Simulation summary

Task: estimate the r²SCAN with HSE06 band edges result for a Te-on-K antisite defect in trigonal K2TeO3 (space group P-3) (1b lattice site, (x, y, z) = (0, 0, 0.5), growth limit where this defect forms most easily).
Answer: formation energy at the VBM for charge state -3 12.42 eV

Task: estimate the r²SCAN+rVV10 result for a (001) slab of orthorhombic CHKN2 (space group P212121) (H termination above CNH, from the bulk band edges).
Answer: VBM depth below vacuum 5.0 eV